Computed values

hydroxylated monoclinic HfO2(-111), with 2.3 terminal OH and 2.3 bridging OH per nm², band of the O-H stretch of hydrogen-bonded OH bonded to two Hf (one mode per cell) at the reacting site before the step O-H* + GaEt3 → O-GaEt2* + C2H6, 1.3 nm² cell by rev-vdW-DF2 (remark: such values missed their lab check in r2SCAN+rVV10) → ω_harm 2949 cm⁻¹
amorphous InGaZnO4 slab bearing 6.9 OH per square nanometer of surface, band of the C-C stretch of CH3 bonded to C (mixed with the twist of SiH2 bonded to N and O; Si-N stretch of NH bonded to C and Si; the 3rd highest in wavenumber of 4 such; one mode per cell) at the reacting site before the step O-SiH2(NHtBu)* + H2O → O-SiH2(OH)* + tBuNH2 (earlier: SiH2(NHtBu)2 binds at O-H and loses NHtBu as tBuNH2), simulation cell of 1.2 nm² by r²SCAN+rVV10 (remark: such values missed their lab check in r2SCAN+rVV10; one small patch, and a learned potential made the glass) → ω_harm 826 cm⁻¹